DFT results

compound & symmetry & system & method & result \\
\hline
Fe$_{2}$AsCl & P4mm & freestanding sheet, 2 layers & rev-vdW-DF2 & density of states within about 0.2 eV of the Fermi energy 0.506 states/eV per atom; spin polarization around the Fermi energy 31.80 %; maximum local spin moment 2.311 μ_B \\
ordered InP$_{0.5}$Sb$_{0.5}$ (11$\bar{2}$0) & P3m1 & 8.7 Å film & RPBE & CBM depth below vacuum 3.51 eV \\
TlVC₂ (11-20) surface & R3m & 3.5-Å-thick slab & LDA & IP 4.11 eV \\
sodium iron arsenide & P4/nmm & H$_\text{i}^{0}$, 24-atom cell, from the pure elements & r2SCAN+rVV10 & formation energy 0.44 eV \\